IrCu3 in I4/mmm / PET-OMat-S (machine-learned potential) / bulk modulus B 181 GPa
In3Al2P5 in Imm2 / GFN1-xTB (tight binding) / bulk modulus B 69 GPa
MnFe$_{3}$ in Pmm2, No. 25 / PBEsol / bulk modulus B 324 GPa
RbLuAg$_{8}$Sb$_{4}$ in C2/m, No. 12 / PET-OMAD-S (machine-learned potential) / bulk modulus B 58 GPa
BaSbPO$_{2}$ in P4/mmm, No. 123 / r2SCAN / bulk modulus B 93 GPa
AuCr$_{2}$RuO$_{4}$ in C2/m, No. 12 / MACE-MPA-0 (machine-learned potential) (remark: not the ground state) / bulk modulus B 164 GPa
NaBiHf$_{2}$O$_{6}$ in Fm$\bar{3}$m, No. 225 / SevenNet-l3i5 (machine-learned potential) / bulk modulus B 169 GPa
Ca$_{6}$BiPbN$_{2}$ in Fm$\bar{3}$m, No. 225 / LDA / bulk modulus B 60 GPa
marcasite-type RuSb$_{2}$ in Pnnm, No. 58 / r2SCAN / bulk modulus B 127 GPa
IrCu$_{2}$ in P$\bar{3}$m1, No. 164 / PET-OMat-S (machine-learned potential) / bulk modulus B 202 GPa
Pb$_{4}$Ga in I4/mmm, No. 139 / PBE / bulk modulus B 39 GPa
BiNbBr$_{8}$ in C2/m, No. 12 / PBE+D3(BJ) / bulk modulus B 13 GPa